Relaxed structures from a DFT study of Cl on O's site next to interstitial H in Cu2O (Pn-3m)

They can include metastable forms, forms that only their symmetry keeps from distorting, and reference structures, such as a clean host or a free molecule. Many lattices were held, and may come from another functional. Learned potentials proposed many of the starting structures, and made any amorphous part.

A supercell with the defect (1 Cl, 80 Cu, 1 H and 39 O atoms), relaxed in r2SCAN:
121
Lattice="-8.494 4.247 8.494 8.494 -8.494 4.247 8.494 4.247 8.494" pbc="T T T"
Cu 2.096 -0.052 2.183
O 3.104 -1.157 3.276
Cu 6.367 -6.372 4.244
Cu 4.185 -4.281 4.226
Cu -0.004 -0.011 4.237
Cu 2.03 -2.266 4.282
Cu 4.178 -0.069 4.313
Cu 2.056 2.159 4.337
O 5.293 -3.25 5.277
O 5.27 1.05 5.299
O -3.039 1.067 5.294
O 1.007 1.044 5.351
Cu 4.235 -2.178 6.328
Cu 6.362 0.008 6.34
Cu -4.119 2.172 6.277
Cu 8.548 -6.353 6.359
Cu 6.392 -4.256 6.357
Cu -2.046 -0.047 6.36
Cu 2.098 -0.039 6.358
Cu -0.019 2.134 6.425
Cu 4.241 2.133 6.368
O -5.206 3.295 7.232
O 7.521 -5.247 7.416
O -1.022 -1.167 7.389
O 3.174 -1.118 7.389
O 7.463 -1.009 7.394
O 3.192 3.216 7.414
O 7.467 3.186 7.409
O -1.036 3.222 7.501
Cu 8.638 0.106 8.31
Cu 2.083 -2.151 8.445
Cu 0.003 -0.063 8.442
Cu 4.215 -0.026 8.43
Cu 2.116 2.138 8.449
Cu 6.333 2.143 8.422
Cu 6.482 -6.328 8.48
Cu 4.327 -4.161 8.496
Cu 6.45 -2.039 8.542
Cu -2.109 2.139 8.523
Cu 4.265 4.249 8.497
Cu 8.502 -4.178 8.558
Cu 10.59 -2.125 8.562
Cu -4.331 4.135 8.607
Cu 0.196 4.051 8.639
O 9.709 1.204 9.385
O 0.973 -3.188 9.478
O 1.042 1.047 9.474
O 5.281 1.039 9.471
O -3.213 1.081 9.549
O 5.376 -3.107 9.595
O 9.471 -3.09 9.68
Cu 8.451 -1.622 10.315
Cu 6.728 0.24 10.336
Cu 2.117 -4.194 10.493
Cu 2.099 0.011 10.546
Cu 10.662 0.073 10.525
Cu 8.638 2.272 10.489
Cu 6.379 -4.284 10.616
Cu -0.048 -2.129 10.578
Cu 4.237 -2.065 10.598
Cu -2.15 0.005 10.595
Cu 0.037 2.094 10.604
Cu 4.304 2.069 10.621
Cu 6.407 4.25 10.602
Cu 10.565 -4.178 10.686
Cu 12.686 -2.099 10.651
H 8.21 -0.077 10.68
Cu -4.297 2.079 10.67
Cu -2.171 4.092 10.822
Cu 2.323 4.134 10.761
O 3.139 -1.017 11.647
O 7.474 3.172 11.629
O -1.092 -1.066 11.651
O 11.562 -1.064 11.677
O -0.947 3.113 11.774
O 3.345 3.061 11.827
Cu 8.424 0.234 12.232
Cl 7.489 -2.062 12.557
Cu 0.031 -4.242 12.727
Cu 2.13 -2.115 12.736
Cu -0.029 -0.023 12.724
Cu 4.176 0.091 12.698
Cu 6.443 2.05 12.673
Cu -2.123 6.323 12.731
Cu 10.735 -2.226 12.847
Cu -2.087 2.064 12.767
Cu 2.167 2.059 12.812
Cu 0.101 4.245 12.775
Cu 4.379 4.217 12.799
Cu 5.322 -2.022 12.875
O 9.43 0.832 13.727
O 1.105 -3.202 13.808
O 13.818 -3.185 13.818
O 1.028 1.021 13.803
O 5.332 1.049 13.764
O 1.166 5.327 13.816
O 9.762 -3.332 13.954
O 5.044 -3.464 14.174
Cu 10.579 -0.106 14.819
Cu 8.468 1.971 14.799
Cu -0.007 2.126 14.846
Cu 0.056 6.378 14.847
Cu 12.788 -2.095 14.889
Cu 6.31 -0.069 14.864
Cu 2.073 0.017 14.927
Cu 4.287 2.089 14.877
Cu 2.189 4.232 14.887
Cu 8.682 -2.268 15.048
Cu 4.078 -2.243 15.129
O 7.421 -1.16 15.862
O 11.754 -0.991 15.941
O 3.201 3.119 15.953
O 3.115 -0.986 16.053
Cu 2.257 6.466 16.792
Cu 8.441 -0.059 16.924
Cu 10.689 -2.094 16.97
Cu 6.372 2.101 16.983
Cu 4.254 4.223 16.988
Cu 4.231 0.059 17.068
O 5.311 1.112 18.113
Cu 6.387 0.016 19.123
